Calculated properties

Formula  Symmetry  Method  E_f [eV atom⁻¹]  measured
Tl3TaS4  P-43m  HSEsol  -0.6  -
C2NV4  No. 194  r2SCAN  -0.7  -
BrClCs4Te  No. 107  r2SCAN+rVV10  -1.8  -
Na2Se  No. 189  r2SCAN+rVV10  -1.2  Na2Se (Fm-3m): formation enthalpy = -337.7 kJ/mol (298.15 K)
CrRh2Sb  No. 139  r2SCAN  -0.4  -
zircon-type AsO4Sc  No. 141  r2SCAN+D4  -2.5  -
F2O2TlV  No. 11  r2SCAN+rVV10  -2.5  -
Ag2F6HgTi  No. 162  r2SCAN+U  -2.2  -